## Ba2CdSe3 (Pnma)
r2SCAN+rVV10 and r2SCAN results
frequency of the strongest IR mode: 114 1/cm
intensity of the strongest IR band: 227 km/mol
total infrared intensity: 1077 km/mol
maximum polar-mode LO frequency ωLO: 204 1/cm

## Ba2La2O5 (Pnma)
DFT-r2SCAN results
frequency of the strongest IR mode: 189 1/cm
intensity of the strongest IR band: 843 km/mol
total infrared intensity: 7804 km/mol
maximum polar-mode LO frequency ωLO: 549 1/cm

## β-NaGaO2
DFT-r2SCAN results
frequency of the strongest IR mode: 660 1/cm
intensity of the strongest IR band: 283 km/mol
total infrared intensity: 1781 km/mol
maximum polar-mode LO frequency ωLO: 768 1/cm

## Ti3Ni4Bi4 (I-42m)
DFT-r2SCAN results
frequency of the strongest IR mode: 233 1/cm
intensity of the strongest IR band: 1240 km/mol
total infrared intensity: 3876 km/mol
maximum polar-mode LO frequency ωLO: 272 1/cm